{"compound": "monoclinic Na3Ni2O6Sc", "space_group": "C2/m", "method": "r²SCAN+U", "electron density of states mass [m_e]": 6.0, "effective density of conduction states at 300 K [per cm³]": 3.7e+20, "distance to the next conduction band of its spin [eV]": 0.45, "hole mass [m_e]": 7.1, "hole density of states mass [m_e]": 9.8, "effective density of valence states at 300 K [per cm³]": 7.7e+20}
{"compound": "tetragonal HfRu4Sn3", "space_group": "I4/mmm", "method": "DFT (r2SCAN)", "mean interband ε2 from 800 to 2500 nm": 20}
{"compound": "tetragonal K2O6UW", "space_group": "I4/mmm", "method": "r²SCAN+U", "electrons per atom (filled shells, W 5d)": 3.2, "band centre from the valence band top (filled shells, W 5d) [eV]": -4.94, "electrons per atom (filled shells, O 2p)": 4.8, "band centre from the valence band top (filled shells, O 2p) [eV]": -3.85}
{"compound": "Na3Ba2NpO6", "space_group": "C2/m", "method": "r²SCAN+U", "site moments (Np) [μB]": 1.86}
{"compound": "monoclinic CsP2S4ScSe3", "space_group": "C2", "method": "r²SCAN+rVV10", "electrons per atom (filled shells, S 3p)": 4.6, "band centre from the valence band top (filled shells, S 3p) [eV]": -2.14}
{"compound": "tetragonal AsCoGaO", "space_group": "P4/nmm", "method": "DFT (r2SCAN)", "volume [Å³/atom]": 15.6}
{"compound": "monoclinic AuOP2Y2", "space_group": "C2/m", "method": "DFT (r2SCAN)", "remark": "elastically unstable", "elastic constant (C44) [GPa]": 35.6, "elastic constant (C55) [GPa]": 15.9, "elastic constant (C66) [GPa]": 15.6, "elastic constant (C15) [GPa]": -23.3, "elastic constant (C25) [GPa]": 0.2, "elastic constant (C35) [GPa]": 2.9}
{"compound": "K2Ag2HfTe4", "space_group": "C222", "method": "r²SCAN+rVV10", "mean Bader basin volume (K) [Å³]": 23.7, "mean Bader basin volume (Ag) [Å³]": 24.2, "mean Bader basin volume (Hf) [Å³]": 16.5, "mean Bader basin volume (Te) [Å³]": 46.1}
{"compound": "trigonal O14Tl3V5", "space_group": "P31m", "method": "r²SCAN + SOC", "valence spin splitting [meV]": 0.00, "conduction spin splitting [meV]": 0.00}
{"compound": "tetragonal Ir5Ru4", "space_group": "I4/mmm", "method": "DFT (r2SCAN)", "states at Fermi level with spin-orbit coupling [per eV per atom]": 0.85, "cohesive energy with spin-orbit coupling [eV/atom]": 6.29}
{"compound": "Zr5Co6Zn", "space_group": "Immm", "method": "DFT (r2SCAN)", "states at the Fermi level per eV per atom of its element (Zr 4d)": 0.45, "states at the Fermi level per eV per atom of its element (Co 3d)": 0.17, "states at the Fermi level per eV per atom of its element (Zn 3d)": 0.006}
{"compound": "monoclinic CoCl2·6H2O", "space_group": "C2/m", "method": "r²SCAN+U+rVV10", "electron density of states mass [m_e]": 29, "effective density of conduction states at 300 K [per cm³]": 3.9e+21, "distance to the next conduction band of its spin [eV]": 1.02, "hole mass [m_e]": 22, "hole density of states mass [m_e]": 11, "effective density of valence states at 300 K [per cm³]": 9.7e+20}